Calculated properties

conversion of adsorbed CH$_{3}$CH$_{2}$C(C)O and adsorbed oxygen into adsorbed CH$_{3}$CHC(C)O and adsorbed OH on Mo(321); RPBE//rev-vdW-DF2; activation barrier from the separately adsorbed reactants: 1.45 eV
gas-phase reaction Mg(acac)2(PH3) → Mg(acac)2 + PH3, acac: acetylacetonato; PBE0-D3(BJ) (remark: not checked against measurements; a ligand is only loosely held); bond dissociation enthalpy at 298 K: 11.4 kJ/mol; reaction entropy at 298 K and 1 bar: 108 J/(mol K)
dissociative electron ionisation of an isolated SiBr$_{2}$I molecule into SiBr$_{2}$⁺, atomic iodine and 2 outgoing electrons; PBE0-D3(BJ)//ωB97X-D3(BJ) (remark: not checked against measurements); thermochemical threshold energy at 0 K: 10.77 eV
gaseous Si(NHtBu)2, name: bis(tert-butylamido)silicon; ωB97X-D3(BJ); Si-N distance (center to ligand): 1.723 Å; N-Si-N angle: 98 degrees
BiPd (space group #194); r²SCAN (remark: not checked against measurements); share of the Fermi surface area (open sheets): 63 %; share of the Fermi surface area (closed electron pockets): 28 %; share of the Fermi surface area (closed hole pockets): 9 %
reaction B2* → 2 B* on Si-terminated C54-TiSi2(111); r2SCAN+rVV10//rev-vdW-DF2 (remark: the same calculation in rev-vdW-DF2 missed its lab check; the saddle has no imaginary mode on a rigid slab; the surface itself rearranges; the barrier may be too low, as DFT didn't follow the whole path); activation barrier from the adsorbed reactant: 1.67 eV
a free-standing (100) film of 8 cation layers cut from tetragonal (P42/nmc) HfO2, indexed on a 3.6 × 3.6 × 5.2 Å cell, with 1 × (3 O replaced by 2 N) on each face per 37 Å² cell; r2SCAN+rVV10 (remark: not checked against measurements; it may have no barrier to the lower form; only metastable); surface energy (mean of both faces, relative to the crystal and free NH3 and H2O at 0 K): 3.91 J/m²; energy relative to the bulk monoclinic (P21/c) phase and free NH3 and H2O at 0 K: 1248.7 meV per cation; energy above the lowest structure found for this film: 26 meV per cation; magnitude of the difference between its faces' vacuum levels: 0.00 eV
aqueous conversion of [Ca(C2H4NO2)(H2O)5]⁺ (pentagonal bipyramidal, singlet, ligand bound by 2 carboxyl O) to [Ca(C2H4NO2)(H2O)5]⁺ (pentagonal bipyramidal, singlet, ligand bound by 1 amine N and 1 carboxyl O), ligand, in any protonation state: glycinate; LC-ωPBE-D3(BJ)/SMD//B3LYP-D4 with no outer waters (remark: not checked against measurements); standard Gibbs energy change at 25 °C: -3.7 kJ/mol
rutile TiO$_{2}$ supercell of 8 formula units containing 1 oxygen vacancy and 2 N substituting for O, lowest arrangement found, stress-free, space group Imm2, the ideal rutile cell's axes a ≤ b, single domain at 0 K and fixed strain; r2SCAN+rVV10 with PBEsol's Born charges and ε∞ (remark: this method missed its lab check; undoped rutile TiO2 comes out much too soft); permittivity between fields of ±1 MV/cm (along c): 85.6; polarization induced by 1 MV/cm (along c): 7.49 μC/cm²; energy density stored at 1 MV/cm (along c): 3.67 J/cm³
H$_{2}$O$_{2}$ + GeH$_{3}$(OH) → H$_{2}$O + GeH$_{3}$(OOH) (in water), undissociated molecules at 1 mol/L in pure water, no explicit solvent; DLPNO-CCSD(T)/CBS//B3LYP-D4 plus ωB97M-V/SMD solvation (remark: checked against only a few measurements); Gibbs energy of reaction at 25 °C: 5.1 kJ/mol
freestanding ZrO$_{2}$ membrane with (010) faces and 6 cation layers, derived from the polar oIII polymorph (Pca2_1), polar axis c, with 2 HCl taken up on each face per 27 Å² cell; r2SCAN+rVV10 (remark: not checked against measurements); spacing between cation layers 1 and 2 (counted from the surface, mean of both faces): 2.312 Å; spacing between cation layers 2 and 3 (counted from the surface, mean of both faces): 2.706 Å; spacing between cation layers 3 and 4 (counted from the surface, mean of both faces): 2.347 Å
CoCp(CO)2/SiH$_{4}$/H$_{2}$ thermal ALD process for CoSi on Co/Si-terminated CoSi(100), doses: 10 Pa for 2 s then 100 Pa for 10 s then 100 Pa for 10 s, with 5 s purges; a mean-field microkinetic model on optB88-vdW//rev-vdW-DF2 (worse than guessing on published processes) (remark: this model missed its lab check; growth from the precursor alone may be false; the model has no sink for the precursor's carbon, so any that stays limits growth; self-limited growth, off the film's composition); net Co growth per cycle (400 °C): 4.6 atoms/nm²; net Si growth per cycle (400 °C): 9.3 atoms/nm²